First-principles data

With MACE-MPA-0 (machine-learned potential), we obtain for Lu2 O3 S3 Y2 [Pm] a highest Γ-point phonon frequency of the simulation cell of 498.9 cm⁻¹ and an Y4O3S3–Lu4O3S3 mixing energy (Pm endmembers as reference) of 15.91 meV atom⁻¹.

With GGA-PBE, we obtain for In2SbAs [P-4m2] a highest Γ-point phonon frequency of the simulation cell of 186.9 cm⁻¹ and an InAs–InSb mixing energy (F-43m endmembers as reference) of 21.19 meV atom⁻¹.